First-principles data

MoCl4* → MoCl3* + Cl* on Mo(110) already carrying 10.7 × 10¹⁴ CO/cm², surface cell area 1.12 nm² / r²SCAN+rVV10//rev-vdW-DF2 (remark: the same calculation in rev-vdW-DF2 missed its lab check on clean surfaces' barriers; it may split as it lands; a ligand has nearly left the adsorbed molecule; the saddle has no imaginary mode on a rigid slab; the top lies below the separated reactants or products) / barrier height from the adsorbed reactant to the transition state -0.35 eV
reaction TaH2(NH2)Cp2* → TaH2Cp2* + NH2* on N-terminated ε-TaN(10-11) / r²SCAN+rVV10//rev-vdW-DF2 (remark: the same calculation in rev-vdW-DF2 missed its lab check; the barrier may be too low, as DFT didn't follow the whole path) / barrier height from the adsorbed reactant to the transition state 1.21 eV
the reaction H2O* → OH* + H* on Ir(111) precovered with 2.9 PF3 per nm², 1.03 nm² cell / rev-vdW-DF2 (remark: this method missed its lab check on clean surfaces' barriers) / barrier height from the adsorbed reactant to the transition state 0.83 eV / Ea,rev (from separately adsorbed products) 0.54 eV / ΔETS relative to the clean surface (gas-phase reference for both) 0.02 eV
fragmentation of surface-bound Al(C2H5)3 into Al(C2H5)2 and C2H5 adsorbates on Al-terminated Al3Ta(110) after preadsorption of 7.2 × 10¹⁴ Cl atoms/cm², surface cell area 1.4 nm² / optB88-vdW//rev-vdW-DF2 (remark: the same calculation in rev-vdW-DF2 missed its lab check on clean surfaces' barriers; the surface itself rearranges; the layer rearranges into a lower form than its reference; the barrier may be far too high, as the path may not begin at the reactant's lowest pose; counts from the reactant's rearranged layer; the top may be too high, as its layer is in a higher form than the reactant's; may include a further rebuilding of the surface) / barrier height from the adsorbed reactant to the transition state 0.58 eV
reaction Zr(N(CH3)2)3* → Zr(N(CH3)2)2* + N(CH3)2* on Al-terminated D023-ZrAl3(110) / optB88-vdW//rev-vdW-DF2 (remark: the same calculation in rev-vdW-DF2 missed its lab check) / barrier height from the adsorbed reactant to the transition state 0.92 eV
the reaction Si2H6* → SiH3SiH2* + H* on Si-terminated NbSi2(10-12) precovered with 7.8 CH3 per nm², 1.53 nm² cell / rev-vdW-DF2 (remark: this method missed its lab check on clean surfaces' barriers; the surface itself rearranges; an adsorbed state may be short-lived; it may split as it lands; the layer rearranges into a higher form than its reference, and a lower one may exist; may include a further rebuilding of the surface; only an estimate, as no saddle converged) / barrier height from the adsorbed reactant to the transition state 0.18 eV
dissociation of adsorbed CpH into adsorbed Cp and H on Rh(100) / optB88-vdW//rev-vdW-DF2 (remark: the same calculation in rev-vdW-DF2 missed its lab check) / barrier height from the adsorbed reactant to the transition state 0.26 eV / ETS relative to the gas-phase reactant -2.27 eV
decomposition of chemisorbed or physisorbed SiH2Cl2 to surface-bound SiH2Cl and Cl on Co/Si-terminated CoSi2(110) / r²SCAN+rVV10//rev-vdW-DF2 (remark: the same calculation in rev-vdW-DF2 missed its lab check; it probably has a faster way to split) / barrier height from the adsorbed reactant to the transition state 0.45 eV / ETS relative to the gas-phase reactant -0.03 eV
dissociation of Mo(NH3)(PF3)* into Mo(NH3)* and PF3* on Mo/N-terminated β-Mo2N(001) / RPBE//rev-vdW-DF2 (remark: only an estimate, as no saddle converged) / barrier height from the adsorbed reactant to the transition state 0.04 eV
Ni(CH2CHCH2)2* → Ni(CH2CHCH2)(CH2CCH2)* + H* on the Ni-terminated (100) surface of δ-Ni2Si (b < a < c setting) with 8.6 SiCl/nm² preadsorbed, surface cell area 1.05 nm² / optB88-vdW//rev-vdW-DF2 (remark: the same calculation in rev-vdW-DF2 missed its lab check on clean surfaces' barriers; the layer has a lower arrangement that the search missed; the surface itself rearranges; the layer rearranges into a higher form than its reference, and a lower one may exist; the barrier may be too low, as DFT didn't follow the whole path) / barrier height from the adsorbed reactant to the transition state 4.70 eV / ETS relative to the gas-phase reactant 4.03 eV
reaction SiH2Cl2* → SiH2Cl* + Cl* on Si-terminated MnP-type RhSi(011) (axes b < a < c) precovered with 8.8 Cl per nm², surface cell area 1.58 nm² / RPBE//rev-vdW-DF2 (remark: the reactant is unbound in this method, so this means little) / barrier height from the adsorbed reactant to the transition state 2.80 eV
the reaction Ti(CH2)(CH3)Cp2* → Ti(CH3)Cp2* + CH2* on Si-terminated TiSi(210) (axes b < c < a) / rev-vdW-DF2 (remark: this method missed its lab check) / barrier height from the adsorbed reactant to the transition state 0.79 eV